According to PBEsol on HSE06 geometries, a Mn interstitial defect (Mn_i) in diamond cubic Si (charge +2, spin 5/2, about Td symmetry, nucleus: Si with 4 Si at 2.35 Å, 4.82 Å from the atom with the most spin, mean of 4 alike) (remark: the isotropic part lacks core polarization) has an isotropic ²⁹Si hyperfine coupling a of -1.12 MHz and an axial ²⁹Si hyperfine coupling b (A∥ = a + 2b) of -0.78 MHz.

At the r2SCAN on HSE06 geometries level, an O–F defect pair (O_C–F_i) in 4H-SiC (4H polytype, charge 0, spin 1/2, on the quasi-cubic site of C, about Cs symmetry, nucleus: Si with 4 C at 1.87 to 1.89 Å, 2.73 Å from the atom with the most spin, mean of 2 alike) (remark: the isotropic part lacks core polarization) shows an isotropic ²⁹Si hyperfine coupling a of -6.84 MHz and an axial ²⁹Si hyperfine coupling b (A∥ = a + 2b) of -1.81 MHz.

According to HSE06, B on Si's site next to N on O's site in α-quartz SiO2 [P3221] (charge +1, spin 1/2, about C1 symmetry, nucleus: Si with 3 O at 1.59 to 1.60 Å and 1 N at 1.89 Å, 1.89 Å from the atom with the most spin) (remark: the isotropic part lacks core polarization) has an isotropic ²⁹Si hyperfine coupling a of 25.6 MHz and an axial ²⁹Si hyperfine coupling b (A∥ = a + 2b) of 0.68 MHz.

At the PBEsol on HSE06 geometries level, a Si–vacancy defect pair (SiN–VN) in β-Si3N4 [P63/m] (charge +1, spin 1/2, on the N site with 3 Si at a mean 1.73 Å and the N site with 3 Si at a mean 1.74 Å, about C1 symmetry, nucleus: Si with 4 N at 1.72 to 1.73 Å, 2.9 Å from the atom with the most spin) (remark: the isotropic part lacks core polarization) shows an isotropic ²⁹Si hyperfine coupling a of -25.8 MHz and an axial ²⁹Si hyperfine coupling b (A∥ = a + 2b) of -2.10 MHz.